1. a free-standing (101) film of 6 cation layers cut from tetragonal (P42/nmc) HfO2, indexed on a 3.6 × 3.6 × 5.2 Å cell, bare, doped with 1 Al for Hf and 1 interstitial H per 45 Å² cell, dopants in the outermost cation layer: one-shot HSE06 on r²SCAN+rVV10 orbitals and geometries (remark: the same calculation in r2SCAN+rVV10 missed its lab check; includes the doped film's leaving its phase; the doped film is only metastable with the dopants in the middle) dopant segregation energy referenced to the central layers of the film (negative values favour segregation) -2.574 eV per Al
2. freestanding (101)-oriented tetragonal ZrO2 (P42/nmc) thin film with a thickness of 6 cation layers, indexed on a 3.6 × 3.6 × 5.2 Å cell, bare, doped with 2 Al for Zr and 1 O vacancy per 45 Å² cell, dopants in the outermost cation layer: r²SCAN on r²SCAN+rVV10 geometries (remark: the same calculation in r2SCAN+rVV10 missed its lab check; the doped film is only metastable with the dopants in the middle) dopant segregation energy referenced to the central layers of the film (negative values favour segregation) -0.663 eV per Al